DFT results

the reaction NH3* → NH2* + H* on Mo(321) precovered with 10.8 F per nm², 1.11 nm² cell by harmonic transition-state theory on rev-vdW-DF2 (remark: this method missed its lab check on clean surfaces' barriers; any barrier to entering the layer is left out) => log10 of the reactive sticking probability at 300 °C, assuming no blocking by the layer -4.9
reaction HCOOH* → HCO* + OH* on Ru(0001) precovered with 3.1 Me-amd per nm², 1.59 nm² cell, Me-amd: N,N'-dimethylacetamidinate by harmonic transition-state theory on r2SCAN+rVV10//rev-vdW-DF2 (remark: the same calculation in rev-vdW-DF2 missed its lab check on clean surfaces' barriers; any barrier to entering the layer is left out) => log10 of the reactive sticking probability at 300 °C, assuming no blocking by the layer -2.3
dissociation of adsorbed Nb(CH₃)₃Cl₂ into adsorbed Nb(CH₃)₃Cl and Cl on the H-covered, Si-terminated NbSi₂(10-12) surface (9.8 H nm⁻²), periodic surface cell of 1.53 square nanometres by harmonic transition-state theory on r2SCAN+rVV10//rev-vdW-DF2 (remark: the same calculation in rev-vdW-DF2 missed its lab check on clean surfaces' barriers; the saddle has no imaginary mode on a rigid slab; the surface itself rearranges; the layer rearranges into a higher form than its reference, and a lower one may exist; may be too fast, as any rise to the separated fragments isn't counted) => log10 of the reactive sticking probability at 300 °C, assuming no blocking by the layer -6.2
reaction Rh(cod)(Cp)* → Rh(Cp)* + cod* on Rh(211) precovered with 7.9 O per nm², 1.78 nm² cell, cod: 1,5-cyclooctadiene by harmonic transition-state theory on RPBE//rev-vdW-DF2 (remark: DFT didn't follow the whole path; may be too fast, as any rise to the separated fragments isn't counted) => log10 of the reactive sticking probability at 300 °C, assuming no blocking by the layer -29.4
reaction Ni(iPr-dad)2* → Ni(CH3CH(CH3)NCHCHNC(CH3)CH3)(iPr-dad)* + H* on Ni/Si-terminated NiSi(111) precovered with 3.9 CH3 per nm², 1.54 nm² cell, iPr-dad: 1,4-diisopropyl-1,4-diazabutadiene by harmonic transition-state theory on optB88-vdW//rev-vdW-DF2 (remark: the same calculation in rev-vdW-DF2 missed its lab check on clean surfaces' barriers; any barrier to entering the layer is left out; may be too fast, as any rise to the separated fragments isn't counted) => log10 of the reactive sticking probability at 300 °C, assuming no blocking by the layer -2.0
reaction SiH₃Cl* → SiH₂Cl* + H* on Si-terminated MnP-type RhSi(011) (axes b < a < c) precovered with 15.2 F per nm², periodic surface cell of 1.58 square nanometres by harmonic transition-state theory on RPBE//rev-vdW-DF2 (remark: the layer has a lower arrangement that the search missed; the surface itself rearranges; counts from the reactant's rearranged layer; the top may be too high, as its layer is in a higher form than the reactant's; may include a further rebuilding of the surface; the layer is metastable; a lower path, on which other bonds change too, may exist; only an estimate, as no saddle converged; may be too fast, as any rise to the separated fragments isn't counted; a reactant or product has no intact minimum) => log10 of the reactive sticking probability at 300 °C, assuming no blocking by the layer -33.9
reaction Ir(cod)(Cp)* → Ir(cyclo[CCH2CH2CHCHCH2CH2CH])(Cp)* + H* on Ir(211) precovered with 7.7 O per nm², 1.82 nm² cell, cod: 1,5-cyclooctadiene by harmonic transition-state theory on optB88-vdW//rev-vdW-DF2 (remark: the same calculation in rev-vdW-DF2 missed its lab check on clean surfaces' barriers; the barrier may be too high, as the path starts above the reactants' lowest state; the barrier may be too low, as DFT didn't follow the whole path; any barrier to entering the layer is left out; DFT didn't follow the whole path; may be too fast, as any rise to the separated fragments isn't counted) => log10 of the reactive sticking probability at 300 °C, assuming no blocking by the layer -0.1
dissociation of TiF₄* into TiF₃* and F* on the Si-terminated C54 TiSi₂(111) surface precovered with 10.3 Cl atoms/nm², periodic surface cell of 1.36 square nanometres by harmonic transition-state theory on rev-vdW-DF2 (remark: this method missed its lab check on clean surfaces' barriers; the surface itself rearranges; counts from the reactant's rearranged layer; the top may be too high, as its layer is in a higher form than the reactant's; may include a further rebuilding of the surface; a lower path, on which other bonds change too, may exist; only an estimate, as no saddle converged; may be too fast, as any rise to the separated fragments isn't counted) => log10 of the reactive sticking probability at 300 °C, assuming no blocking by the layer -23.5
the reaction Al(hfac)Cl2* → AlCl2* + hfac* on Al/Cu-terminated θ-CuAl2(101), hfac: hexafluoroacetylacetonate by harmonic transition-state theory on RPBE//rev-vdW-DF2 (remark: DFT didn't follow the whole path) => log₁₀ of the surface reaction probability per collision from the gas phase at 300 °C -15.9
reaction Al(C2H5)2(EtCp)* → Al(C2H5)(EtCp)* + C2H5* on Al-terminated Ni2Al3(10-11) by harmonic transition-state theory on optB88-vdW//rev-vdW-DF2 (remark: the same calculation in rev-vdW-DF2 missed its lab check on barriers) => log₁₀ of the surface reaction probability per collision from the gas phase at 300 °C 0.0
the reaction SiH2Cl2* → SiHCl2* + H* on Si-terminated tetragonal WSi2(112) precovered with 18.5 W per nm², 1.24 nm² cell by harmonic transition-state theory on rev-vdW-DF2 (remark: this method missed its lab check on clean surfaces' barriers; the layer is metastable; only an estimate, as no saddle converged; may be too fast, as any rise to the separated fragments isn't counted; a reactant or product has no intact minimum; further bonds break past the saddle) => log₁₀ of the surface reaction probability per collision from the gas phase at 300 °C 0.0
reaction Ru(chd)(CO)3* → Ru(CO)3* + chd* on Al-terminated RuAl(100) precovered with 1.9 CH3CH(CH2)CH3 per nm², 1.61 nm² cell, chd: 1,3-cyclohexadiene by harmonic transition-state theory on rev-vdW-DF2 (remark: this method missed its lab check on clean surfaces' barriers; a lower path may have been missed; any barrier to entering the layer is left out; DFT didn't follow the whole path; may be too fast, as any rise to the separated fragments isn't counted) => log10 of the reactive sticking probability at 300 °C, assuming no blocking by the layer -0.1
reaction Sc(N(CH3)2)3* → Sc(CH3NCH2)(N(CH3)2)2* + H* on Al/Sc-terminated Al3Sc(111) precovered with 10.3 H per nm², periodic surface cell of 2.03 square nanometres by harmonic transition-state theory on optB88-vdW//rev-vdW-DF2 (remark: the same calculation in rev-vdW-DF2 missed its lab check on clean surfaces' barriers; may be too fast, as any rise to the separated fragments isn't counted) => log10 of the reactive sticking probability at 300 °C, assuming no blocking by the layer 0.0
reaction Al(CH3)3* → Al(CH3)2* + CH3* on Al/Ni-terminated NiAl(110) precovered with 3.0 (EtCp) per nm², periodic surface cell of 1.64 square nanometres by harmonic transition-state theory on r2SCAN+rVV10//rev-vdW-DF2 (remark: the same calculation in rev-vdW-DF2 missed its lab check on clean surfaces' barriers; the saddle has no imaginary mode on a rigid slab; the layer rearranges into a higher form than its reference, and a lower one may exist; any barrier to entering the layer is left out) => log10 of the reactive sticking probability at 300 °C, assuming no blocking by the layer -8.7
the reaction SiH4* → SiH3* + H* on Si-terminated tetragonal MoSi2(112) precovered with 9.7 CO per nm², 1.24 nm² cell by harmonic transition-state theory on optB88-vdW//rev-vdW-DF2 (remark: the same calculation in rev-vdW-DF2 missed its lab check on clean surfaces' barriers; the layer has a lower arrangement that the search missed; the surface itself rearranges; may include a further rebuilding of the surface) => log10 of the reactive sticking probability at 300 °C, assuming no blocking by the layer -27.1
Si₃H₈* → SiH₃SiHSiH₃* + H* step on Si-terminated NiSi₂(111) at a CO precoverage of 7.8 nm⁻², periodic surface cell of 1.15 square nanometres by harmonic transition-state theory on r2SCAN+rVV10//rev-vdW-DF2 (remark: the same calculation in rev-vdW-DF2 missed its lab check on clean surfaces' barriers; the layer has a lower arrangement that the search missed; counts from the reactant's rearranged layer; the top may be too high, as its layer is in a higher form than the reactant's; the layer is metastable) => log10 of the reactive sticking probability at 300 °C, assuming no blocking by the layer -7.8